Simulation summary

crystal & symmetry & system & functional & remark & result & experiment \\
\hline
FeSc$_{2}$O$_{4}$ & No. 141 & - & r2SCAN+U & - & largest atomic moment 3.41 μB; magnetisation 0.00 T; lead of parallel spins over the best other order -3 meV per magnetic atom & - \\
Lu$_{2}$MgSe$_{4}$ & No. 91 & - & r2SCAN+rVV10 & - & density 6.63 g/cm³; cohesive energy 5.01 eV/atom & - \\
ReTiBa$_{2}$O$_{6}$ & P4/mmm, #123 & - & r2SCANh & - & computed least direct gap 2.16 eV; density 7.80 g/cm³ & - \\
Cs$_{2}$PoBr$_{6}$ & No. 225 & - & G0W0@r2SCAN (with r2SCAN's spin-orbit coupling added) & - & computed least direct gap by G0W0 with spin-orbit coupling 3.67 eV; computed excess of the least direct gap over the band gap by G0W0 with spin-orbit coupling 0.27 eV & - \\
Mg2Ta7H11 & C2/m & - & DFT-r2SCAN & - & volume 9.5 Å³ per atom & - \\
CrMo$_{2}$O$_{8}$ & No. 12 & - & r2SCAN+U & - & computed least direct gap 0.73 eV & - \\
BaHgO$_{2}$ & No. 166 & - & G0W0@r2SCAN & - & computed excess of the least direct gap over the band gap by G0W0, before the exciton 0.07 eV & - \\
L21 Co$_{2}$TiAl & - & - & DFT-r2SCAN & - & shear modulus 122 GPa; Young's modulus 297 GPa & - \\
CdCO$_{3}$ (cadmium(II) carbonate) & No. 62 & - & DFT-r2SCAN & - & net magnetic moment 0.00 μB per atom & - \\
Ca(OH)$_{2}$·H$_{2}$O & No. 25 & - & r2SCAN+D3 & - & density 2.29 g/cm³; energy above competing phases 149 meV/atom & - \\
scacchite (manganous chloride) & No. 166 & gap: HSE06, wavelength: 589, thickness: 500 & r2SCAN+U+rVV10 with independent particles and HSE06's gap, where absorption reaches 1 per μm & by direct transitions alone, 1.12 eV above the indirect gap & photon energy at which absorption reaches 1 per μm 5.79 eV & - \\
InS (indium(II) sulfide) & No. 58 & - & DFT-r2SCAN & - & formation energy -0.70 eV per atom & formation enthalpy -32 kcal/mol (298 K) \\